Computed values

Crystal & Space group & Case & Theory & Remark & Theoretical direct gap E$_{g}$,dir [eV] \\
\hline
trigonal Pb$_{3}$S$_{2}$Se & No. 164 & +1.5% uniaxial strain along [0001] & DFT (PBEsol) & doubtful: the gap is so narrow that the bands may be crossed or inverted & 0.197 \\
trigonal Al$_{3}$P$_{2}$As & No. 156 & - & DFT (PBEsol) & - & 2.347 \\
tin(IV) sulfide & - & atomically thin sheet & HSEsol & - & 2.580 \\
orthorhombic SnGeO$_{4}$ & No. 65 & +1.5% uniaxial strain along [100] & GW (G0W0 from PBEsol) & - & 2.002 \\